Computed values

HfSiO4 in non-crystalline form, reaction Hf-O + HCl → Hf-Cl + H-O of one molecule with one Hf-O bond, at one 2.11 Å bond picked as typical, with the attacked Hf bonded to 6 O, and the leaving O to 1 Si and 2 Hf at angles of 92° and 135° to the bond, with the molecule beside it, before it reacts by r2SCAN+rVV10 (remark: a learned potential made the glass) -> leaving-group distance d(Hf–O_lg) at the attacked Hf 2.11 Å, Hf(attacked)–Cl(molecule) distance 2.94 Å, separation of the migrating hydrogen from the molecule-derived chlorine 1.31 Å, distance between the leaving O and the transferred H 2.55 Å
amorphous HfO2, reaction Hf-O + H2O → Hf-OH + H-O of one molecule with one Hf-O bond, at one 2.2 Å bond picked as typical, with the attacked Hf bonded to 6 O, and the leaving O to 4 Hf at angles of 99°, 102° and 105° to the bond, in the product by r2SCAN+rVV10 (remark: a learned potential made the glass; other bonds change too; the attacked bond doesn't fully break) -> leaving-group distance d(Hf–O_lg) at the attacked Hf 2.28 Å, Hf(attacked)–O(molecule) distance 2.19 Å, separation of the migrating hydrogen from the molecule-derived oxygen 2.86 Å, distance between the leaving O and the transferred H 1.00 Å
Hf2Si2O5N2 in non-crystalline form, reaction Hf-O + H2O → Hf-OH + H-O of one molecule with one Hf-O bond, at one 1.89 Å bond picked as typical, with the attacked Hf bonded to 3 O and 2 N, and the leaving O to 1 Si and 1 Hf at an angle of 157° to the bond, in the product by r2SCAN+rVV10 (remark: a learned potential made the glass; the attacked bond doesn't fully break) -> leaving-group distance d(Hf–O_lg) at the attacked Hf 2.04 Å, Hf(attacked)–O(molecule) distance 1.99 Å, separation of the migrating hydrogen from the molecule-derived oxygen 3.41 Å, distance between the leaving O and the transferred H 1.02 Å